Calculated properties

Formula; System; Functional; Mean H–F distance (defect H to 2 F neighbours) [Å]; H···F distance from the defect H atom to the nearest acceptor it points toward [Å]
cubic calcium difluoride; H_i center, charge +1, D2h symmetry; HSE06 at r2SCAN's lattice; 1.118; 1.119